compound	symmetry	theory	result
tetragonal NiTiTeO6	P42nm	r2SCAN+U	calculated density 5.67 g/cm³; ΔE vs. competing phases -28 meV/atom
monoclinic Sr2AgScO4	P21/c	r2SCAN meta-GGA	calculated density 4.87 g/cm³; ΔE vs. competing phases 67 meV/atom; cohesive energy per atom 5.41 eV atom⁻¹